LDA run on Sn2Ge3Se2TeS2 (Cm) finished: V/N = 23.4 Å³/atom
r2SCAN run on BaPdSe₂O₆ (C2/c) finished: V/N = 17.3 Å³/atom
PET-OMat-S (machine-learned potential) run on rock-salt chromium monocarbide finished: V/N = 8.4 Å³/atom
vdW-DF2 run on Cd3Zn3Te5Se (Cm) finished: V/N = 34.7 Å³/atom
PBEsol run on LaCd₂HgSi (I4mm) finished: V/N = 22.6 Å³/atom
LDA run on Ba₃CaN₂O (P4/mmm) finished: V/N = 23.2 Å³/atom
PBEsol run on rock-salt aluminium phosphide (Fm-3m) finished: V/N = 16.0 Å³/atom
r2SCAN run on SrSn₄SeS₄ (Imm2) finished: V/N = 25.9 Å³/atom